Crystal; Space group; System; Functional; Remark; Result
Cu2O; Pn-3m; Ti on Cu's site; DD-RSH-CAM; this charge state isn't settled; "Ti–O nearest-neighbour bond length for charge +2 1.84 Å; Ti dopant offset from the lattice site at q = +2 1.02 Å; Ti–O nearest-neighbour bond length for charge +1 1.89 Å; Ti dopant offset from the lattice site at q = +1 0.01 Å"
substitutional S on the Ni site 0.7 Å below the Ni-terminated δ-Ni₂Si(100) surface; -; sulfur atom shifts off its nominal site on relaxing, crystal axes b < a < c; RPBE on rescaled rev-vdW-DF2 geometries; "the same calculation in rev-vdW-DF2 missed its lab check on pure metals; the clean slab may be magnetic; run without spin, though it may be magnetic; metastable, as the impurity lies lower away from the site"; substitution energy E_sub with μ_S = E(H₂S) − E(H₂) in the gas phase and μ_Ni from FM bulk Ni 0.38 eV
m-hafnium oxide; -; Mo dopant on a Hf site (Mo_Hf), charge -1, spin 3/2, about C1 symmetry, nucleus: O with 2 Hf at 2.02 to 2.10 Å and 1 Mo at 2.11 Å, 2.11 Å from the atom with the most spin; r²SCAN on HSE06 geometries; in a test radical the isotropic part was over 25% off the all-electron value; "¹⁷O hyperfine coupling (Axx + Ayy + Azz)/3 -0.65 MHz; A_dip(¹⁷O) (A∥ = A_iso + 2A_dip) 1.18 MHz"
gaseous Ni(EtCp)2⁻; -; doublet, rearranged, anion of: bis(ethylcyclopentadienyl)nickel; ωB97X-D3(BJ); -; Ni-C distance (min.) 2.075 Å
alpha-alumina; -; B interstitial (Bᵢ); hybrid DFT (HSE06); this charge state isn't settled; "B–O nearest-neighbour bond length for charge +3 1.38 Å; B–O nearest-neighbour bond length for charge +1 1.54 Å; B–O nearest-neighbour bond length for charge -3 1.51 Å"
pristine molybdenum (110) substrate; -; "surface Mo atom (bonded to 10 Mo, and to Cl and Ti of the adsorbate; 0.1 Å below the adsorbate-free surface's top heavy atom; one of 2 alike) beside intact adsorbed TiCl4, adsorbed at an areal density of 0.89/nm²"; PBEsol ΔSCF on r²SCAN+rVV10 geometries; "its lab check passed, but had no case like this; partly dissociated, with a bond stretched by over 18%; at best metastable, as a reacted form is lower"; "binding energy Eb of the molybdenum 3d5/2 level with respect to the Fermi energy after calibration to one experimental line 227.55 eV; Mo 3d5/2 chemical shift referenced to the substrate's own Mo 3d5/2 line -0.35 eV"
4H-silicon carbide; P6₃mc; carbon divacancy (V_C–V_C), hk configuration on C sites, total magnetic moment 1 μ_B for q = +3 and 0 μ_B for q = +2; DD-r²SCAN; "the pair isn't bound at some charges; one vibration describes it poorly; such values missed their lab check"; "mean number of phonons emitted (Huang–Rhys factor) on relaxing in charge state +3 from the charge +2 geometry 25; effective phonon energy ħΩ in charge state +3, along the +3/+2 configuration coordinate 23 meV; mean number of phonons emitted (Huang–Rhys factor) on relaxing in charge state +2 from the charge +3 geometry 14; effective phonon energy ħΩ in charge state +2, along the +3/+2 configuration coordinate 42 meV"
amorphous indium gallium zinc oxide with an atomic ratio of In:Ga:Zn = 1:3:6; -; "O atom (bonded to 2 Ga and 1 Zn; 2.92 Å from the defect) at interstitial H (charge -1; as H on metal; nearest metals Ga at 1.6 Å, In at 2.4 Å, Zn at 2.9 Å, Ga at 2.9 Å and Ga at 3.0 Å)"; LAK on r²SCAN geometries; "such values missed their lab check; a learned potential made the glass; usually not the lowest form at this charge"; ¹⁷O C_Q 5.00 MHz
amorphous indium gallium zinc oxide with an atomic ratio of In:Ga:Zn = 10:1:1; -; "O atom (bonded to 4 In; 3.84 Å from the defect) at an O vacancy (charge +2; the missing O was bonded to 2 In and 1 Zn; nearest metals In at 2.1 Å, Zn at 2.2 Å, In at 2.6 Å, In at 3.3 Å and In at 3.4 Å)"; DFT (r2SCAN); "such values missed their lab check; a learned potential made the glass"; "¹⁷O C_Q 2.15 MHz; asymmetry parameter of the nuclear quadrupole interaction 0.40"
conversion of the ring species cyclo[CH(CH₂CH₃)CH₂CH₂CH₂CH₂]* to cyclo[C(CH₂CH₃)CH₂CH₂CH₂CH₂]* with release of H* onto Ru(101̄1); -; -; RPBE//rev-vdW-DF2; not checked against measurements; energy change of the surface reaction, each species adsorbed on its own 0.33 eV
β-Si3N4(0001) with 6.0 OH and 6.0 NH per nm²; -; reaction O-H* + HfCl4 → O-HfCl3* + HCl (first ligand exchange), 1.50 nm² cell; HSE06-D3(BJ)//r²SCAN+rVV10; "r2SCAN+rVV10 missed its lab check on barriers; a lower path may exist"; "activation barrier relative to the adsorbed state 1.17 eV; apparent activation energy (TS relative to the separated reactants) 0.02 eV; Ea,rev (from an intermediate) 0.59 eV; energetic span of the reaction path, desorption included (largest rise from any state to a later one) 1.32 eV"
porous organosilicate glass (SiCOH) with two methyl groups to three Si (modelled as Si27C18O45H54); -; reaction Si-O + NH3 → Si-NH2 + H-O of one molecule with one Si-O bond, at one 1.62 Å bond picked as typical, with the attacked Si bonded to 3 O and 1 C, and the leaving O to 2 Si at an angle of 152° to the bond, at the transition state; r²SCAN+rVV10; the glass is a bond-switching model; "imag. freq. (rest of host fixed) 221 1/cm; Si(attacked)–O(leaving) distance 2.28 Å; Si(attacked)–N(molecule) distance 1.87 Å; d(N_molecule–H_transferred) 1.11 Å; O(leaving)–H(transferred) distance 1.43 Å"